DFT results

Q: What does GGA-PBEsol give for a complex of S substituting for Si and a vacancy on the Si sublattice in β-SiC (in the lowest-lying minimum on its diffusion path) (remark: not checked against measurements)?
A: The lowest eigenvalue of the elastic dipole tensor in charge state 0 (positive for lattice expansion) is -7.3 eV, the middle principal value of the elastic dipole tensor Pij at q = 0 (positive = expands the crystal) is -4.9 eV and the P1 in the 0 charge state (elastic dipole principal values ordered P1 ≥ P2 ≥ P3, positive for dilatation of the crystal) is 0.3 eV.

Q: What does r2SCAN ΔSCF on r2SCAN+rVV10 geometries give for a Cl atom (bonded to Si of the surface) of reacted SiMe3Cl (split into C3H9Si (on Si) and Cl (on Si)) on bare Si(111), with adatoms and rest atoms (2×2) (surface concentration Γ = 0.65 nm⁻²) (remark: not checked against measurements; the real surface's full reconstruction is left out; other products may be lower)?
A: The Cl 2p3/2 XPS chemical shift from Cl bound to Si in gas-phase chlorotrimethylsilane (TMSCl) is -1.52 eV, the initial-state part of the Cl 2p3/2 shift (relative to Cl bonded to Si in gaseous SiMe3Cl) is 0.73 eV and the final-state (screening) part of the Cl 2p3/2 shift (relative to Cl bonded to Si in gaseous SiMe3Cl) is -2.25 eV.